Computed values

1. TaN (P-6m2), vacancy-mediated migration of Cd, on Ta's site, paired with a vacancy of Ta: DFT-r2SCAN Bader charge on Cd at the saddle point 0.69 e, magnetic moment of Cd at the transition state 0 Bohr magnetons, transition-state relaxation volume 0.0 Å³, shortest Cd–N separation in the transition-state geometry 2.18 Å, shortest Cd–Ta separation in the transition-state geometry 2.57 Å